First-principles data

According to DD-r²SCAN, the nitrogen-tungsten pair (NO–WIn) in monoclinic indium gallium zinc oxide [P2/m, #10] (cations ordered, energetically most favourable configuration at each charge) (remark: the supercell may bias an open shell's anisotropy; not checked against measurements) has a biaxial strain coefficient of the formation energy ((001) plane, tensile strain positive) in charge state +1, Fermi energy at the valence-band maximum of 137 meV/% and a ∂E_form/∂ε for [100] uniaxial loading with free lateral relaxation, tensile strain positive, charge +1, Fermi energy at the VBM of 47 meV/%.

According to transition-state theory on ωB97M-V//r²SCAN+rVV10, the etch step (*O)Si(CH3)3 + H2O(g) → (*O)Si(CH3)2(OH) + CH4(g) (H2O replacing CH3) on methyl-capped low-cristobalite SiO2(101) with 2.4 trimethylsiloxyl groups and 2.4 OH per nm² (surface area of 1.63 nm² per cell) (remark: r2SCAN+rVV10 missed its lab check on barriers) has a log10(rate/s⁻¹) per free site, from the gas at 1 Torr and 250 °C of -13.9, a log10(rate/s⁻¹) per free site, from the gas at 1 Torr and 600 °C of -7.5, a log10 of the rate constant (s⁻¹) from the adsorbed state at 25 °C of -26.4, a log10 of the rate constant (s⁻¹) from the adsorbed state at 250 °C of -9.7 and a log10 of the rate constant (s⁻¹) from the adsorbed state at 600 °C of -0.8.